When P21/c As2Se3(010) on R-3c Ba3W2O9(01-12) is calculated with r2SCAN+rVV10 with HSE06 band edges, the valence offset (film less substrate) is 1.36 eV and the conduction offset (film less substrate) is -1.60 eV.

We ran r2SCAN on the HfSiO4/Ni3Pt interface (remark: a learned potential made the glass) and found that its work function of the parted electrode is 4.608 eV and its unrelaxed work of separation is 1.048 J/m².

When In0.1875Al0.8125As0.3125P0.5Sb0.1875/In0.3125Al0.6875As0.8125P0.1875 on GaAs(001) is calculated with HSE06 + SOC, the electron barrier from the first layer into the second is 0.097 eV, the hole barrier from the first layer into the second is 0.056 eV, the calculated first layer's gap is 1.664 eV and the calculated second layer's gap is 1.817 eV.

We ran r2SCAN+rVV10 on F-43m AgI(100) on I-42d AgInTe2(001), fit 2 (remark: not checked against measurements) and found that its valence offset (film less substrate) is -0.24 eV and its conduction offset (film less substrate) is 0.93 eV.

When the GaP(110) (F-43m)/CuCl(110) (F-43m) interface is calculated with r2SCAN+rVV10 with dielectric-dependent hybrid r2SCAN band edges (remark: not checked against measurements), the valence offset (film less substrate) is 0.58 eV and the conduction offset (film less substrate) is -0.16 eV.

When Ge covered by Y0.7Ga0.3O1.5 is calculated with dielectric-dependent PBE0 (remark: a learned potential made the glass; this method failed its lab check), the calculated insulator gap is 5.531 eV.

When GaAs covered by SixZr1−xO2 (x = 0.9) is calculated with r2SCAN (remark: a learned potential made the glass; this method failed its lab check), the insulator density is 2.468 g/cm³ and the insulator's optical permittivity is 2.275.

When the interface of AgSbO3 with KxAg1−xTaO3 (x = 0.5) grown on AgSbO3(001) is calculated with a dielectric-dependent hybrid + SOC, the hole barrier from the first layer into the second is 0.373 eV, the calculated first layer's gap is 1.001 eV and the calculated second layer's gap is 3.486 eV.

We ran r2SCAN on Ho on AlGaN2(10-10) and found that its interface energy is -3.33 J/m².

We ran r2SCAN+rVV10 with HSE06 band edges on the TiAl3(112) (I4/mmm)/ScAl3N4(010) (Cm) [wurtzite (11-20)] interface (remark: this method failed a lab check: a barrier's change between two metals on one substrate) and found that its electron barrier is 1.79 eV and its hole barrier is 3.25 eV.

When the ZnTe(110) (F-43m)/CuI(110) (F-43m) interface is calculated with HSE06 (remark: not checked against measurements), the valence offset (film less substrate) is 0.03 eV and the conduction offset (film less substrate) is -0.48 eV.

We ran r2SCAN+rVV10 on PtCoO2(01-12) (R-3m) grown on GaN(110) (F-43m) and found that its shortest distance across is 1.91 Å and its interface dipole is 0.32 eV.

We ran HSE06 on beryllium monosulfide (BeS) (space group F-43m) and found that its calculated band gap is 4.1 eV. In the lab, it shows a band gap of 5.5 eV.

We ran HSE06 + SOC on the interface of Zn0.1875Cd0.3125Mg0.5S with Ge grown on Ge(110) and found that its hole barrier from the first layer into the second is -2.616 eV, its calculated first layer's gap is 3.364 eV and its calculated second layer's gap is 0.716 eV.

We ran r2SCAN+rVV10 with HSE06 band edges on the Ag2BaSnSe4(010) (I222)/As2Te3(001) (C2/m) interface and found that its valence offset (film less substrate) is -0.15 eV and its conduction offset (film less substrate) is 0.06 eV.

When Pnma CaZrO3(100) on Fm-3m Ir(100) is calculated with r2SCAN+rVV10 (remark: an idealized interface; this method failed its lab check), the inverse interface capacitance with relaxed ions is 0.0 m²/F and the added equivalent oxide thickness with relaxed ions is 0.0 Å.

We ran r2SCAN+rVV10 on NbTe4(100) (P4/mcc) grown on Zr3GeO8(101) (I-42m) (remark: this method failed a lab check: work of separation) and found that its work of separation is 0.44 J/m².

We ran HSE06 + SOC on Zn0.4375Cd0.5625S0.5625Te0.4375/GaAs0.4375P0.1875Sb0.375 on InP(110) (remark: this method failed a lab check: barrier for electrons) and found that its electron barrier from the first layer into the second is -0.029 eV.

We ran r2SCAN with hybrid band edges on InP covered by Nb0.7Si0.3O1.43N0.61 (remark: a learned potential made the glass; this method failed its lab check) and found that its electron barrier is 1.338 eV and its hole barrier is 1.461 eV.

We ran r2SCAN+rVV10 on PtSn2(110) (Fm-3m) grown on PrAlO3(10-14) (R-3c) (remark: this method failed a lab check: work of separation) and found that its work of separation is 0.75 J/m².

When crystalline W3Ti on amorphous HfO2 with 4.5 O/nm² between them is calculated with r2SCAN (remark: a learned potential made the glass), the work function of the parted electrode is 5.238 eV and the unrelaxed work of separation is 3.468 J/m².

When the Cr2AlC(0001) (P63/mmc)/Si3Ge(110) (P-4m2) [diamond structure (100)] interface is calculated with r2SCAN+rVV10 with HSE06 band edges (remark: this method failed a lab check: a barrier's change between two metals on one substrate), the electron barrier is 0.43 eV and the hole barrier is 0.40 eV.

We ran r2SCAN+rVV10 on AuSn(10-10) (P63/mmc) grown on La2SiO5(010) (P21/c) and found that its shortest distance across is 2.14 Å and its interface dipole is 1.25 eV.

We ran r2SCAN on the ZrO2/crystalline Hf3NbN4 interface, with 4.5 interfacial O atoms per nm² (remark: a learned potential made the glass; this method failed its lab check) and found that its effective work function is 4.118 eV.